Computed values

crystal & space group & case & method & remark & result \\
\hline
Ta5Mo2 & C2/m & (001) surface, 14.3 Å film & GGA-PBEsol & - & surface energy per unit area 3.20 J/m^2 \\
Ag4Cu & Cmcm & (001) surface, 6.0 Å film & LDA & doubtful: it includes the strain energy of another functional's geometry & surface energy per unit area 1.54 J/m^2 \\
Cs$_3$KCl$_4$ & Cmmm, no. 65 & neutral cesium antisite on the potassium site, 32-site supercell & r²SCAN & - & mean outward NN displacement Δr around the defect 0.178 angstrom; maximum host-atom displacement Δr$_{max}$ 0.186 angstrom \\
HfTi$_2$Te$_6$ & - & neutral titanium-site vacancy in a sheet, 36-site supercell & r²SCAN & - & workfunction 5.48 eV \\
Li2AuSn2 & I41/amd & (001) surface, 4.9 Å film & PET-OMAD-S (machine-learned potential) & - & surface energy per unit area 0.81 J/m^2 \\
HfTi3Al2 & P-3m1 & - & PET-MAD-S 1.6 (machine-learned potential) & - & stiffness matrix element C44 63.50 GPa; Poisson's ratio (Hill) 0.262 \\
Y$_9$Al$_3$N$_2$ & P-3m1, no. 164 & neutral aluminum-site vacancy (site 2 of 2), 28-site supercell & HSE06 & - & D(E) averaged from about 0.4 eV below to about 0.4 eV above E$_F$ 0.639 states/eV per atom \\
MoCo$_8$ & I4/mmm, no. 139 & (001) face, t$_{film}$ = 5.2 Å & GGA-PBEsol & - & magnetization M 1.19 μ_B/atom \\